PBE0-D3(BJ)/SMD//B3LYP-D4 run on NH3-promoted Si–N hydrolysis of the silicon nitride model cluster Si(OH)3-NH2 in water, associative attack at 1 molar etchant, with 3 more water molecules included explicitly (remark: this method missed its lab check; the change with temperature is unreliable; ωB97M-V's Si-N barriers are far below those from measured etch rates) finished: log10(k_Eyring/s⁻¹) per bond at 80 °C with 1 mol/L etchant = 5.0
DD-PBE0 on HSE06 geometries run on InGaZnO4 in P2/m, Zn on Ga's site next to Zn on Ga's site, Ga and Zn ordered in rows, charge +1, spin 3/2, about Cs symmetry, nucleus: O with 2 Ga at 1.91 to 2.15 Å and 2 Zn at 1.98 to 2.01 Å, 4.32 Å from the atom with the most spin, mean of 2 alike (remark: the sign means little, as η is near 1) finished: ¹⁷O quadrupole coupling constant = -2.56 MHz
r2SCAN+rVV10 run on m-HfO2 (111) slab in vacuum (P21/c, 3 cation layers), after in-plane lattice relaxation, areas referred to the as-cut slab, bare surfaces (remark: not checked against measurements) finished: lower principal in-plane strain from the bulk's lattice (positive if tensile) = -3.86 %, higher principal in-plane strain from the bulk's lattice (positive if tensile) = -0.25 %, energy gained by relaxing the in-plane lattice = 54.5 meV per cation
rev-vdW-DF2 run on CH3CH(CH3)CH(CH3)CH3 surface species on a RuAl(100) slab with aluminum termination finished: adsorption zero-point energy difference, adsorbed minus free state = -0.02 eV, q_Bader(ads) = -0.11 e, ΔΦ_ads at an area of 1.07 nm² per adsorbate = -0.25 eV, highest-frequency harmonic mode of the adsorbate = 3021 1/cm